Computed values

- CCH2OH adsorbed on the Ru (0001) facet: r2SCAN+rVV10//rev-vdW-DF2 (remark: the same calculation in rev-vdW-DF2 missed its lab check) ΔE_form with CH4, H2O and H2 gases as the energy reference 1.78 eV